Simulation summary

amorphous HfO2 with 6.7 OH per nm², bis(cyclopentadienyl)dimethylhafnium adsorbed on a full inhibitor layer of trimethoxy(propyl)silane (bound by Si(nPr)(OMe)3 + H* → SiC5H13O2* + CH4O; 2.5 per nm²), 1.19 nm² cell, gas at 10 Pa by transition-state theory on HSE06-D3(BJ)//r2SCAN+rVV10 (remark: not checked against measurements; one patch of a glass that a learned potential made; with estimated vibrations) -> log10(θ) at adsorption-desorption equilibrium for the intact molecule, 250 °C, reactions ignored -7.8
amorphous Ta2O5 with 4.7 OH/nm², HfCl4 adsorbed on a full inhibitor layer of butanethiol (bound by BuSH + OH* → C4H9S* + H2O; 3.1 per nm²), less one molecule per cell,, 1.27 nm² cell, gas at 10 Pa by transition-state theory on optB88-vdW//r2SCAN+rVV10 (remark: not checked against measurements; one patch of a glass that a learned potential made; the slab has a lower form; with estimated vibrations) -> log10(θ) at adsorption-desorption equilibrium for the intact molecule, 250 °C, reactions ignored 0.0
amorphous SiO2 with 4.1 OH per nm², RuO4 adsorbed on a full inhibitor layer of (dimethylamino)trimethylsilane (bound by SiMe3(NMe2) + H* → SiC3H9* + C2H7N; 2.8 per nm²), 1.45 nm² cell, gas at 10 Pa by transition-state theory on rev-vdW-DF2//r2SCAN+rVV10 (remark: not checked against measurements; one patch of a glass that a learned potential made; the slab has a lower form; with estimated vibrations) -> log10(θ) at adsorption-desorption equilibrium for the intact molecule, 250 °C, reactions ignored -10.4
pristine Ru(0001), isopropoxodimethylaluminium adsorbed on a full inhibitor layer of aniline (bound by aniline → C6H6N* + ½ H2; 1.9 per nm²), 1.57 nm² cell, gas at 10 Pa by transition-state theory on rev-vdW-DF2//r2SCAN+rVV10 (remark: not checked against measurements; with estimated vibrations) -> log10(θ) at adsorption-desorption equilibrium for the intact molecule, 250 °C, reactions ignored -0.1
a-MoO3 with 4.1 OH/nm² (Mo native oxide model), tricarbonyl(trimethylenemethane)ruthenium adsorbed on a full inhibitor layer of acetic acid (bound by AcOH + OH* → C2H3O2* + H2O; 4.1 per nm²), less one molecule per cell,, 1.46 nm² cell, gas at 10 Pa by transition-state theory on r2SCAN+rVV10 (remark: not checked against measurements; a structure isn't fully relaxed; one patch of a glass that a learned potential made; the reference layer relaxed to a lower form; with estimated vibrations) -> log10(θ) at adsorption-desorption equilibrium for the intact molecule, 250 °C, reactions ignored -8.9
bare TiN(100), MoOCl4 adsorbed on a full inhibitor layer of butylphosphonic acid (bound by BuPO3H2 → PC4H10O3* + ½ H2; 5.6 per nm²), less one molecule per cell,, 1.78 nm² cell, gas at 10 Pa by transition-state theory on r2SCAN+rVV10 (remark: not checked against measurements; each molecule is taken to wait as the bound ion; the adsorbed precursor is ionized, so this holds only at about one per cell; with estimated vibrations) -> log10(θ) at adsorption-desorption equilibrium for the intact molecule, 400 °C, reactions ignored 0.0
bare Cu(111), methoxo(methyl)bis(methylcyclopentadienyl)hafnium adsorbed on a full inhibitor layer of aniline (bound by aniline → C6H6N* + ½ H2; 5.4 per nm²), 1.48 nm² cell, gas at 10 Pa by transition-state theory on rev-vdW-DF2//r2SCAN+rVV10 (remark: not checked against measurements; with estimated vibrations) -> log10(θ) at adsorption-desorption equilibrium for the intact molecule, 250 °C, reactions ignored -10.5
pristine Mo(110), MoO2Cl2 adsorbed on a full inhibitor layer of CF3COOH (bound by CF3COOH → C2OF3* + O* + ½ H2; 3.9 per nm²), 1.54 nm² cell, gas at 10 Pa by transition-state theory on rev-vdW-DF2//r2SCAN+rVV10 (remark: not checked against measurements; with estimated vibrations) -> log10(θ) at adsorption-desorption equilibrium for the intact molecule, 400 °C, reactions ignored -4.1
pristine W(110), bis(tert-butylimido)bis(dimethylamido)molybdenum adsorbed on a full inhibitor layer of 3-hexyne (bound by hexyne → C6H9* + ½ H2; 3.4 per nm²), less one molecule per cell,, 1.48 nm² cell, gas at 10 Pa by transition-state theory on rev-vdW-DF2//r2SCAN+rVV10 (remark: not checked against measurements; with estimated vibrations) -> log10(θ) at adsorption-desorption equilibrium for the intact molecule, 250 °C, reactions ignored -9.2
amorphous TiO2 with 4.1 OH/nm², H2O adsorbed on a full inhibitor layer of acetylacetone (enol) (bound by Hacac + OH* → C5H7O2* + H2O; 2.0 per nm²), 1.46 nm² cell, gas at 10 Pa by transition-state theory on rev-vdW-DF2//r2SCAN+rVV10 (remark: r2SCAN+rVV10 missed its lab check on layers' densities and losses; one patch of a glass that a learned potential made) -> log10(θ) at adsorption-desorption equilibrium for the intact molecule, 250 °C, reactions ignored -5.8
bare (100)-oriented Si surface reconstructed into a p(2×2) pattern of tilted dimers, GeH4 adsorbed, 1.18 nm² cell, gas at 10 Pa by transition-state theory on optB88-vdW//r2SCAN+rVV10 (remark: not checked against measurements) -> log10(θ) at adsorption-desorption equilibrium for the intact molecule, 250 °C, reactions ignored -6.6
amorphous Si3N4 slab terminated by F (4.3 per nm²) and NH (4.3 per nm²), MoF6 adsorbed, 1.16 nm² cell, gas at 10 Pa by transition-state theory on HSE06-D3(BJ)//r2SCAN+rVV10 (remark: not checked against measurements; one patch of a glass that a learned potential made; the slab has a lower form) -> log10(θ) at adsorption-desorption equilibrium for the intact molecule, 250 °C, reactions ignored -10.7
Cu2O(100) slab with 5.6 bridge-bonded OH per nm² (native Cu oxide model), tetrakis(dimethylamido)hafnium adsorbed on a full inhibitor layer of ethanol (bound by EtOH + OH* → C2H5O* + H2O; 5.6 per nm²), less one molecule per cell,, 1.43 nm² cell, gas at 10 Pa by transition-state theory on rev-vdW-DF2//r2SCAN+rVV10 (remark: not checked against measurements; with estimated vibrations) -> log10(θ) at adsorption-desorption equilibrium for the intact molecule, 250 °C, reactions ignored -10.7
amorphous Al2O3 with 7.2 OH per nm², carrying the product of MoF6 → MoF5* + F* (with one of the surface's O pulled off it and onto the Mo in the product's settled form, so that the unit has no bond to the surface), H2 adsorbed, 1.11 nm² cell, gas at 10 Pa by transition-state theory on ωB97M-V//r2SCAN+rVV10 (remark: not checked against measurements; one patch of a glass that a learned potential made; the precursor's own reaction is doubtful; the slab has a lower form) -> log10(θ) at adsorption-desorption equilibrium for the intact molecule, 250 °C, reactions ignored -8.1
amorphous WO3 with 4.1 OH per nm² (a model of tungsten's native oxide), MoCl5 adsorbed on a full inhibitor layer of butanethiol (bound by BuSH + OH* → C4H9S* + H2O; 4.1 per nm²), less one molecule per cell,, 1.46 nm² cell, gas at 10 Pa by transition-state theory on r2SCAN+rVV10 (remark: not checked against measurements; one patch of a glass that a learned potential made; with estimated vibrations) -> log10(θ) at adsorption-desorption equilibrium for the intact molecule, 400 °C, reactions ignored -3.9